Formula & Space group & System & Functional & Energy relative to the unstrained cell [meV/atom] & Uniaxial stress, positive in tension [GPa] \\
\hline
GeBi$_2$Te$_4$ & R-3m & uniaxial strain ε = +0.75% along [1-100] & GFN1-xTB (tight binding) & 0.206 & 0.337 \\